Computed values

| compound | symmetry | system | theory | remark | result |
|---|---|---|---|---|---|
| Ni2Y2Te | P-6m2 | (11-20)-oriented surface, 8.0 Å film | DFT (LDA) | - | density of states within about 0.2 eV of the Fermi level 0.821 states/eV per atom |
| infinite-layer barium cuprate | - | - | SevenNet-0 (machine-learned potential) | - | shear modulus (Hill average) 51.62 GPa; Young's modulus (Hill average) 130.8 GPa; elastic constant C11 172.7 GPa; elastic constant C12 85.12 GPa; elastic constant C13 47.40 GPa; elastic constant C33 148.2 GPa |
| NbTiPb2O6 | Fm-3m | - | hybrid DFT (HSE06) | - | density of states within about 0.4 eV of the Fermi level 0.227 states/eV per atom |
| IrSc2 | Fd-3m | - | DFT (r2SCAN) | - | density of states within about 0.4 eV of the Fermi level 0.766 states/eV per atom |
| RhRuZr4 | P4/mmm | - | r²SCAN+rVV10 | - | density of states within about 0.2 eV of the Fermi level 0.732 states/eV per atom |
| Co4Mn4SiGe3 | Pm | - | PET-OMat-S (machine-learned potential) | - | shear modulus (Hill average) 63.93 GPa; Young's modulus (Hill average) 168.2 GPa; highest zone-centre vibration of the computed cell 404.3 cm⁻¹; energy of mixing from MnCoSi and MnCoGe in the Pnma structure 1.568 meV/atom; Poisson's ratio (Hill average) 0.316; longitudinal speed of sound in a polycrystal 5.571 km/s |
| CuCa3N2O | P4/mmm | - | DFT (r2SCAN) | - | lattice constant a 3.492 Å; lattice constant c 8.530 Å; density 3.637 g/cm³; mean distance to the nearest neighbour 2.121 Å; shortest distance between two atoms 1.794 Å |
| Pt4SSe4Te3 | Pm | freestanding sheet, 1 layer | r²SCAN+D3(BJ) | doubtful | electron affinity 4.37 eV |